crystal & system & theory & remark & result \\
\hline
pristine (-111) facet of m-HfO2 & one impact of a neutral 50 eV Ar atom, incident at 75° from the normal, on a line that passes 0.52 Å from O at the top and 1.84 Å from Hf 0.9 Å below the top, slab at 0 K, depths below the host's highest atom, negative above it & r2SCAN molecular dynamics & one trajectory, not a mean & potential energy gained by the system at time 25.9 fs -0.05 eV; potential energy gained by the system at time 30.1 fs -0.02 eV; potential energy gained by the system at time 46.9 fs 1.50 eV; potential energy gained by the system at time 57.9 fs 14.16 eV; potential energy gained by the system at time 61.3 fs 15.30 eV; potential energy gained by the system at time 86.9 fs 10.99 eV \\
α-cristobalite SiO2(101) surface with 4.9 single silanol groups per nm² & band of the O-H stretch of OH bonded to Si (the lower in wavenumber of 2 such; one mode per cell) at the reacting site after the step O-SiMe3* + Al2Me6 → O-Al2Me5* + SiMe4 (earlier: SiMe3(NMe2) binds at O-H and loses NMe2 as HNMe2), 1.6 nm² cell & r2SCAN+rVV10 & not checked against measurements; the product may have lower forms & infrared band strength per cell for out-of-plane polarisation 23 km/mol \\
clean Si(100) (p(2×2), buckled dimers) & one impact of a neutral 50 eV Ne atom, incident along the normal, aimed at a point 0.1 Å from the highest Si atom, on a line that passes 0.10 Å from Si at the top and 1.82 Å from Si 1.4 Å below the top, slab at 0 K & RPBE on r2SCAN geometries & not checked against measurements; the pseudopotentials make the closest collision's repulsion too low; the slab is thin for this impact; not converged with the k-mesh; one trajectory, not a mean & total-energy difference, final state (relaxed slab, departed species at rest) minus initial state (undisturbed slab, free projectile) 8.67 eV \\